Computed values

r2SCAN+rVV10 predicts that triclinic C4H4N4O8 [P-1] has an average Bader charge of C of 0.24 e, an average Bader charge of H of 0.16 e, an average Bader charge of O of -0.44 e and an average Bader charge of N of 0.49 e.
r²SCAN predicts that trigonal Ti3MnGa2C2 [P3m1] has an average Bader charge of Ti of 1.50 e, an average Bader charge of Mn of 0.85 e, an average Bader charge of Ga of -0.79 e and an average Bader charge of C of -1.87 e.
r2SCAN+U predicts that orthorhombic Cu3B6O12·H2O [Fdd2] has an average Bader charge of Cu of 1.28 e, an average Bader charge of H of 0.61 e, an average Bader charge of B of 2.44 e and an average Bader charge of O of -1.51 e.
r2SCAN+rVV10 gives orthorhombic LiYPaSe4 [Imma] an average Bader charge of Li of 0.90 e, an average Bader charge of Y of 1.96 e, an average Bader charge of Pa of 2.13 e and an average Bader charge of Se of -1.25 e.
r²SCAN predicts that trigonal La2MgAg3 [P-3m1] has an average Bader charge of La of 1.36 e, an average Bader charge of Mg of 1.32 e and an average Bader charge of Ag of -1.35 e.
r²SCAN predicts that monoclinic SrCuSbS3 [P21/m] has an average Bader charge of Sr of 1.53 e, an average Bader charge of Cu of 0.42 e, an average Bader charge of Sb of 1.33 e and an average Bader charge of S of -1.09 e.
r²SCAN gives tetragonal Pr3Si6N11 [P4bm] an average Bader charge of Pr of 2.06 e, an average Bader charge of Si of 3.18 e and an average Bader charge of N of -2.30 e.
r²SCAN gives V4AlSn [P4/mmm] an average Bader charge of V of 0.19 e, an average Bader charge of Al of -0.03 e and an average Bader charge of Sn of -0.74 e.
r²SCAN gives tetragonal Y2Cu3Ga5 [P-4m2] an average Bader charge of Y of 1.69 e, an average Bader charge of Cu of -0.42 e and an average Bader charge of Ga of -0.43 e.
r2SCAN+rVV10 predicts that monoclinic PaIBr [C2/m] has an average Bader charge of Pa of 1.24 e, an average Bader charge of I of -0.58 e and an average Bader charge of Br of -0.66 e.
r2SCAN+rVV10 gives orthorhombic Ca3GaP [Pnma] an average Bader charge of Ca of 1.35 e, an average Bader charge of Ga of -1.89 e and an average Bader charge of P of -2.15 e.
r²SCAN gives orthorhombic CuPdSbS3 [P212121] an average Bader charge of Cu of 0.57 e, an average Bader charge of Pd of 0.32 e, an average Bader charge of Sb of 1.18 e and an average Bader charge of S of -0.69 e.
r²SCAN predicts that LaGa2Al [Ama2] has an average Bader charge of La of 1.36 e, an average Bader charge of Ga of -0.70 e and an average Bader charge of Al of 0.03 e.
r2SCAN+rVV10 gives Na4Au2BiSb [Amm2] an average Bader charge of Na of 0.81 e, an average Bader charge of Au of -0.71 e, an average Bader charge of Bi of -0.92 e and an average Bader charge of Sb of -0.92 e.
r²SCAN gives monoclinic K2LiPaO4 [P2/m] an average Bader charge of K of 0.82 e, an average Bader charge of Li of 0.91 e, an average Bader charge of Pa of 2.83 e and an average Bader charge of O of -1.35 e.
r²SCAN gives FeNi3Pd6 [P21/m] an average Bader charge of Fe of 0.77 e, an average Bader charge of Ni of 0.29 e and an average Bader charge of Pd of -0.28 e.
r2SCAN+rVV10 predicts that monoclinic Na3NpSn2Se6 [C2/m] has an average Bader charge of Na of 0.85 e, an average Bader charge of Np of 1.87 e, an average Bader charge of Sn of 1.04 e and an average Bader charge of Se of -1.09 e.
r²SCAN predicts that cubic Sc11Fe4 [Fm-3m] has an average Bader charge of Sc of 1.14 e and an average Bader charge of Fe of -3.13 e.
r2SCAN+rVV10 gives orthorhombic Ba2ZnScSe5 [Cmc21] an average Bader charge of Ba of 1.44 e, an average Bader charge of Zn of 0.76 e, an average Bader charge of Sc of 1.80 e and an average Bader charge of Se of -1.09 e.
r²SCAN gives orthorhombic CrFeCoGe [Imm2] an average Bader charge of Cr of 0.72 e, an average Bader charge of Fe of -0.17 e, an average Bader charge of Co of -0.30 e and an average Bader charge of Ge of -0.26 e.
r²SCAN predicts that orthorhombic Ca2RhSn6 [Amm2] has an average Bader charge of Ca of 1.40 e, an average Bader charge of Rh of -1.12 e and an average Bader charge of Sn of -0.28 e.
r²SCAN gives V4C3 [Cmmm] an average Bader charge of V of 1.30 e and an average Bader charge of C of -1.73 e.
r²SCAN gives tetragonal Mg2Rh5ZnAs2 [P4/mbm] an average Bader charge of Mg of 1.65 e, an average Bader charge of Rh of -0.63 e, an average Bader charge of Zn of 0.29 e and an average Bader charge of As of -0.22 e.
r²SCAN gives Ti6Al2O [P-3m1] an average Bader charge of Ti of 0.66 e, an average Bader charge of Al of -1.24 e and an average Bader charge of O of -1.48 e.